First-principles data

4H-SiC in P63mc, Ni on Si's site, 4H polytype, charge +1, spin 1/2, on the hexagonal site of Si, about Cs symmetry, nucleus: C with 4 Si at 1.88 to 1.89 Å, 4.75 Å from the atom with the most spin by r2SCAN on HSE06 geometries (remark: in a test radical the isotropic part was over 25% off the all-electron value) => isotropic ¹³C hyperfine coupling constant 9.80 MHz, ¹³C anisotropic hyperfine parameter b (A∥ = a + 2b) 2.45 MHz